Computed values

According to B3LYP-D4/C-PCM with no outer waters, [Ti(C6H5O7)(OH)(H2O)2](aq) (distorted octahedral, singlet, ligand bound by 1 alcohol O and 2 carboxyl O, protonated at carboxyl O; ligand, in any protonation state: citrate) has a bond length from Ti to the ligand's alcohol O of 1.820 Å, a shortest bond length from Ti to the ligand's carboxyl O of 1.943 Å, a longest bond length from Ti to the ligand's carboxyl O of 2.041 Å, a bond length from Ti to hydroxide of 1.798 Å, a shortest bond length from Ti to water of 2.120 Å and a longest bond length from Ti to water of 2.176 Å.
According to B3LYP-D4/C-PCM with no outer waters, aqueous [Ti(C6H5O7)(OH)2(H2O)]⁻ (distorted octahedral, singlet, ligand bound by 1 alcohol O and 2 carboxyl O, protonated at carboxyl O; ligand, in any protonation state: citrate) has a bond length from Ti to the ligand's alcohol O of 1.854 Å, a shortest bond length from Ti to the ligand's carboxyl O of 2.038 Å, a longest bond length from Ti to the ligand's carboxyl O of 2.174 Å, a shortest bond length from Ti to hydroxide of 1.833 Å, a longest bond length from Ti to hydroxide of 1.856 Å and a bond length from Ti to water of 2.156 Å.